Simulation summary

PBEsol run on BaC2Li3 in C2/m finished: ΔH_f = 0.05 eV per atom
r2SCAN+rVV10 run on Be6F30GeK8Li6 in P3 finished: ΔH_f = -3.27 eV per atom
r2SCAN+rVV10 run on CdZnSi2Sb4 in I-4 finished: ΔH_f = 0.03 eV per atom
r2SCAN+rVV10 run on Bi6Li5 in Immm finished: ΔH_f = -0.34 eV per atom
rev-vdW-DF2 run on CNOF5 in P1 finished: ΔH_f = -1.38 eV per atom
r2SCAN run on PtSc2Tc in P4/mmm finished: ΔH_f = -0.77 eV per atom
r2SCAN run on Mo3Sc2Si4 in Pnma finished: ΔH_f = -0.74 eV per atom
r2SCAN run on F4LuRb in Cmcm finished: ΔH_f = -3.90 eV per atom
r2SCAN+D4 run on GeTe3Y in R-3 finished: ΔH_f = -0.88 eV per atom
r2SCAN run on CsHNb2O5 in P2 finished: ΔH_f = -2.34 eV per atom
r2SCAN run on Li3S4Ta in I-42m finished: ΔH_f = -1.37 eV per atom
r2SCAN+rVV10 run on Na4SnSb3 in Fmm2 finished: ΔH_f = -0.38 eV per atom
r2SCAN run on Cu9P in Cmmm finished: ΔH_f = 0.01 eV per atom
r2SCAN+rVV10 run on AlO3Sb in R3m finished: ΔH_f = -2.30 eV per atom
r2SCAN run on As3Sb4Tc3 in Im-3m finished: ΔH_f = -0.09 eV per atom
r2SCAN run on AuF6Hg2Sb in R3 finished: ΔH_f = -1.77 eV per atom